Simulation summary

Task: estimate the r²SCAN result for a Zn atom (bonded to 4 O; to 5 O without the defect; 3.69 Å from the defect) at interstitial H (charge +1; as a hydroxyl; nearest metals Zn at 2.4 Å, In at 2.6 Å, In at 2.7 Å, Ga at 2.9 Å and In at 3.4 Å) in amorphous InGaZnO4 of low density (5.53 g/cm³) (remark: such values missed their lab check; a learned potential made the glass; includes a lasting rearrangement of the glass).
Answer: nuclear quadrupole coupling constant C_Q of ⁶⁷Zn 17.5 MHz and quadrupolar asymmetry 0.77